Simulation summary

Q: What does detailed balance with unit sticking on r2SCAN+rVV10//rev-vdW-DF2 give for BH₂Cl on Rh(100) (remark: the same calculation in rev-vdW-DF2 missed its lab check on binding energies; some starts fell apart, so it may be short-lived)?
A: The log10 k_des(200 °C) in s⁻¹ is -10.0, the log10 k_des(300 °C) in s⁻¹ is -5.4 and the log10 k_des(400 °C) in s⁻¹ is -2.2.

Q: What does detailed balance with unit sticking on optB88-vdW//rev-vdW-DF2 give for CuI adsorbed on the Al/Cu-terminated (101) surface of θ-CuAl₂ (remark: the same calculation in rev-vdW-DF2 missed its lab check on binding energies)?
A: The log10 k_des(200 °C) in s⁻¹ is -17.8, the log10 k_des(300 °C) in s⁻¹ is -12.0 and the log10 k_des(400 °C) in s⁻¹ is -7.9.

Task: estimate the detailed balance with unit sticking on optB88-vdW//rev-vdW-DF2 result for CH₃NH₂ adsorbate on Mo₅Si₃(110), Si-terminated (remark: the same calculation in rev-vdW-DF2 missed its lab check on binding energies).
Answer: log10 k_des(200 °C) in s⁻¹ 5.8, log10 k_des(300 °C) in s⁻¹ 7.7 and log10 k_des(400 °C) in s⁻¹ 9.0

Q: What does detailed balance with unit sticking on r2SCAN+rVV10//rev-vdW-DF2 give for CH₂CCHCCH adsorbed on Al/Cu-terminated η2-CuAl(001) (axes b < c < a) (remark: the same calculation in rev-vdW-DF2 missed its lab check on binding energies)?
A: The log10 k_des(200 °C) in s⁻¹ is -12.4, the log10 k_des(300 °C) in s⁻¹ is -6.8 and the log10 k_des(400 °C) in s⁻¹ is -2.9.